Calculated properties

acetic acid adsorbed on fluorinated bixbyite Y2O3(111), with 3.1 bridging F per nm², molecular adsorption, coverage 0.52 nm⁻² by r2SCAN+rVV10 (remark: at best metastable, as a reacted form is lower in r2SCAN+rVV10) → shortest O(adsorbate)-Y(surface) bond length 2.39 angstrom, closest H···F hydrogen-bonding contact, adsorbate O-H as donor 1.49 angstrom, largest adsorption-induced change in C-O bond length -0.051 angstrom, largest adsorption-induced change in O-H bond length 0.048 angstrom, largest adsorption-induced change in C-H bond length -0.004 angstrom